Simulation summary

CH2OH(a) → CH2(a) + OH(a) at the Si-terminated MoSi2(112) surface, tetragonal polymorph | harmonic transition-state theory on rev-vdW-DF2 (remark: this method missed its lab check on barriers) | log10 k_f(200 °C) in s⁻¹ 3.2 | log10 k_f(300 °C) in s⁻¹ 4.8 | log10 k_f(400 °C) in s⁻¹ 5.9 | log10 of the reverse rate constant in s⁻¹ at 300 °C, per site at unit coverages -7.3
CH2C(O)CHC(CH2)O* dissociation to CH2C(O)CHC(CH)O* + H* on CO/Ru(0001) with 3.9 CO species/nm², 1.02 nm² cell | harmonic transition-state theory on optB88-vdW//rev-vdW-DF2 (remark: the same calculation in rev-vdW-DF2 missed its lab check on clean surfaces' barriers) | log10 k_f(200 °C) in s⁻¹ 3.2 | log10 k_f(300 °C) in s⁻¹ 5.0 | log10 k_f(400 °C) in s⁻¹ 6.3 | log10 of the reverse rate constant in s⁻¹ at 300 °C, per site at unit coverages 7.4
Rh(acac)2(ad) → Rh(acac)(ad) + acac(ad) on the (211) face of rhodium, acac: acetylacetonate | harmonic transition-state theory on rev-vdW-DF2 (remark: this method missed its lab check on barriers) | log10 k_f(200 °C) in s⁻¹ 8.5 | log10 k_f(300 °C) in s⁻¹ 9.3 | log10 k_f(400 °C) in s⁻¹ 9.9 | log10 of the reverse rate constant in s⁻¹ at 300 °C, per site at unit coverages 6.1
NH_ads + O_ads → OH_ads + N_ads on nickel-terminated δ-Ni2Si(100) (lattice constants b < a < c) | harmonic transition-state theory on optB88-vdW//rev-vdW-DF2 (remark: the same calculation in rev-vdW-DF2 missed its lab check on barriers) | 200 °C forward rate constant per site at unit coverages, log10(k/s⁻¹) 5.5 | 300 °C forward rate constant per site at unit coverages, log10(k/s⁻¹) 6.8 | 400 °C forward rate constant per site at unit coverages, log10(k/s⁻¹) 7.7 | log10 of the reverse rate constant in s⁻¹ at 300 °C, per site at unit coverages 10.9
surface reaction SiN(CH3)2_ads → N(CH3)2_ads + Si_ads on single-crystal Mo(111) | harmonic transition-state theory on r2SCAN+rVV10//rev-vdW-DF2 (remark: the same calculation in rev-vdW-DF2 missed its lab check on barriers) | log10 k_f(200 °C) in s⁻¹ 9.2 | log10 k_f(300 °C) in s⁻¹ 9.9 | log10 k_f(400 °C) in s⁻¹ 10.5 | log10 of the reverse rate constant in s⁻¹ at 300 °C, per site at unit coverages 4.7
reaction W((CH3)3CN)2* → W((CH3)3CN)* + (CH3)3CN* on Si-terminated tetragonal WSi2(112) | harmonic transition-state theory on optB88-vdW//rev-vdW-DF2 (remark: the same calculation in rev-vdW-DF2 missed its lab check on barriers; a much lower path may exist) | log10 k_f(200 °C) in s⁻¹ -5.3 | log10 k_f(300 °C) in s⁻¹ -2.1 | log10 k_f(400 °C) in s⁻¹ 0.2 | log10 of the reverse rate constant in s⁻¹ at 300 °C, per site at unit coverages -1.5
the reaction SiBr3CH3* → SiBr3* + CH3* on Si-terminated C49-TiSi2(021) (axes a < c < b) | harmonic transition-state theory on r2SCAN+rVV10//rev-vdW-DF2 (remark: the same calculation in rev-vdW-DF2 missed its lab check on barriers) | log10 k_f(200 °C) in s⁻¹ -5.5 | log10 k_f(300 °C) in s⁻¹ -2.2 | log10 k_f(400 °C) in s⁻¹ 0.1 | log10 of the reverse rate constant in s⁻¹ at 300 °C, per site at unit coverages -10.2 | log10 of the reactive sticking probability at 300 °C -15.5
fragmentation of surface-bound Al(N(CH3)2)2F into the adsorbates Al(N(CH3)2)F and N(CH3)2 on γ-TiAl(110) terminated by aluminum | harmonic transition-state theory on rev-vdW-DF2 (remark: this method missed its lab check on barriers) | log10 k_f(200 °C) in s⁻¹ 3.3 | log10 k_f(300 °C) in s⁻¹ 5.1 | log10 k_f(400 °C) in s⁻¹ 6.4 | log10 of the reverse rate constant in s⁻¹ at 300 °C, per site at unit coverages 6.8 | log10 of the reactive sticking probability at 300 °C 0.0
cyclo[CH2CH2CH2CH2CHCH]_ads → cyclo[CH2CH2CH2CHCHCH]_ads + H_ads at the iridium (111) surface | harmonic transition-state theory on optB88-vdW//rev-vdW-DF2 (remark: the same calculation in rev-vdW-DF2 missed its lab check on barriers) | log10 k_f(200 °C) in s⁻¹ 9.8 | log10 k_f(300 °C) in s⁻¹ 10.4 | log10 k_f(400 °C) in s⁻¹ 10.9 | log10 of the reverse rate constant in s⁻¹ at 300 °C, per site at unit coverages 4.6 | log10 of the reactive sticking probability at 300 °C 0.0
the reaction SiN* → N* + Si* on Ru/Si-terminated CsCl-type RuSi(110) | harmonic transition-state theory on RPBE//rev-vdW-DF2 (remark: the saddle has no imaginary mode on a rigid slab) | log10 k_f(200 °C) in s⁻¹ 0.5 | log10 k_f(300 °C) in s⁻¹ 2.7 | log10 k_f(400 °C) in s⁻¹ 4.2 | log10 of the reverse rate constant in s⁻¹ at 300 °C, per site at unit coverages 8.7
the reaction SiI* → I* + Si* on Cu(111) | harmonic transition-state theory on optB88-vdW//rev-vdW-DF2 (remark: the same calculation in rev-vdW-DF2 missed its lab check on barriers; the saddle is mainly another motion than the bond's breaking) | log10 k_f(200 °C) in s⁻¹ 10.4 | log10 k_f(300 °C) in s⁻¹ 10.8 | log10 k_f(400 °C) in s⁻¹ 11.0 | log10 of the reverse rate constant in s⁻¹ at 300 °C, per site at unit coverages 8.2
reaction Ni(Me-amd)* + H* → Ni* + HMe-amd* on Al/Ni-terminated NiAl(110), HMe-amd: N,N'-dimethylacetamidine, Me-amd: N,N'-dimethylacetamidinate | harmonic transition-state theory on rev-vdW-DF2 (remark: this method missed its lab check on barriers; the saddle is only one stage's, and another may be higher; DFT didn't follow the whole path) | 200 °C forward rate constant per site at unit coverages, log10(k/s⁻¹) 1.8 | 300 °C forward rate constant per site at unit coverages, log10(k/s⁻¹) 3.8 | 400 °C forward rate constant per site at unit coverages, log10(k/s⁻¹) 5.2 | log10 of the reverse rate constant in s⁻¹ at 300 °C, per site at unit coverages 11.4
the reaction SiClN(CH3)2* → SiN(CH3)2* + Cl* on Si-terminated NbSi2(10-12) | harmonic transition-state theory on optB88-vdW//rev-vdW-DF2 (remark: the same calculation in rev-vdW-DF2 missed its lab check on barriers) | log10 k_f(200 °C) in s⁻¹ 6.3 | log10 k_f(300 °C) in s⁻¹ 7.6 | log10 k_f(400 °C) in s⁻¹ 8.5 | log10 of the reverse rate constant in s⁻¹ at 300 °C, per site at unit coverages 3.5
fragmentation of surface-bound Al(CH3CH(CH2)CH3)F into AlF and CH3CH(CH2)CH3 adsorbates on the aluminum-terminated (100) facet of RuAl | harmonic transition-state theory on r2SCAN+rVV10//rev-vdW-DF2 (remark: the same calculation in rev-vdW-DF2 missed its lab check on barriers) | log10 k_f(200 °C) in s⁻¹ 2.1 | log10 k_f(300 °C) in s⁻¹ 4.0 | log10 k_f(400 °C) in s⁻¹ 5.3 | log10 of the reverse rate constant in s⁻¹ at 300 °C, per site at unit coverages 9.2
surface reaction CH3C(CH3)OH_ads → CH3C(CH3)O_ads + H_ads on single-crystal Ni(111) | harmonic transition-state theory on optB88-vdW//rev-vdW-DF2 (remark: the same calculation in rev-vdW-DF2 missed its lab check on barriers) | log10 k_f(200 °C) in s⁻¹ 7.7 | log10 k_f(300 °C) in s⁻¹ 8.6 | log10 k_f(400 °C) in s⁻¹ 9.3 | log10 of the reverse rate constant in s⁻¹ at 300 °C, per site at unit coverages 3.1
surface decomposition of SiI4* to SiI3* + I* on the Si termination of NiSi2(111) | harmonic transition-state theory on r2SCAN+rVV10//rev-vdW-DF2 (remark: the same calculation in rev-vdW-DF2 missed its lab check on barriers; an adsorbate has partly split) | log10 k_f(200 °C) in s⁻¹ 11.4 | log10 k_f(300 °C) in s⁻¹ 11.5 | log10 k_f(400 °C) in s⁻¹ 11.6